Calculated properties

1. low-cristobalite SiO$_{2}$(101) carrying 4.9 single (Q³) SiOH groups per 100 Å², reaction O-SnCl3* + NH3 → O-SnCl2(NH2)* + HCl (co-reactant's ligand exchange; following O-H* + SnCl4 → O-SnCl3* + HCl; the grafted Sn is bonded to one O of the surface), slab area 1.63 nm² per cell: r2SCAN+rVV10 (remark: so low a frequency is only rough) lower bound on the magnitude of the TS imaginary frequency 49 cm-1